Computed values

When the He interstitial (He_i) in Mo3Si (space group Pm-3n) (most stable site, He next to 3 Mo and 2 Si) is calculated with DFT (r2SCAN), the minimum He-Mo distance is 1.93 Å, the minimum He-Si distance is 2.29 Å and the He offset from the nearest ideal Mo position is 1.73 Å.
We ran DFT (r2SCAN) on one He atom captured by the Al monovacancy in Mo3Al (space group Pm-3n) (He next to 12 Mo) and found that its minimum He-Mo distance is 2.75 Å and its d(He–V_Al) with the vacancy at the nearest ideal Al site is 0.00 Å.